[r2SCAN+rVV10] Ti3ReSe8 (P-3m1, trigonal): calculated electronic band gap = 0.00 eV
[BEEF-vdW] Sc3CAs (Cmcm, orthorhombic): calculated electronic band gap = 0.00 eV
[r2SCAN] MgAg2SiS2TeSe (Cc, monoclinic): formation energy = -0.44 eV atom⁻¹
[PET-OMat-S (machine-learned potential)] MoRu5CoAl5 (I-4m2, tetragonal): arithmetic mean of the Voigt and Reuss shear moduli = 106.5 GPa, polycrystalline Young's modulus (Hill) = 273.4 GPa, elastic modulus C11 = 352.7 GPa, elastic modulus C12 = 140.0 GPa, elastic modulus C13 = 136.7 GPa, elastic modulus C33 = 356.8 GPa